SrAgTeBr [P4/nmm] by DFT-PBEsol => ΔE_f -1.25 eV atom⁻¹